DFT results

single gas-phase pair of neutral H and La atoms, state: lowest found, energy reference: free atoms / scalar-relativistic Hartree-Fock (remark: not checked against measurements) / pair interaction energy at an interatomic distance of 1.2 Å 5.724 eV / pair interaction energy at an interatomic distance of 1.3 Å 3.252 eV / pair interaction energy at an interatomic distance of 1.4 Å 1.521 eV / pair interaction energy at an interatomic distance of 1.5 Å 0.294 eV / pair interaction energy at an interatomic distance of 1.6 Å -0.573 eV
single gas-phase pair of neutral He and Ar atoms, state: lowest found, energy reference: free atoms / scalar-relativistic MP2 (remark: the same calculation in r2SCAN missed its lab check on noble gases' repulsion below 80 eV) / pair interaction energy at an interatomic distance of 2 Å 0.609 eV / pair interaction energy at an interatomic distance of 2.2 Å 0.274 eV / pair interaction energy at an interatomic distance of 2.4 Å 0.118 eV / pair interaction energy at an interatomic distance of 2.6 Å 0.047 eV / pair interaction energy at an interatomic distance of 2.8 Å 0.016 eV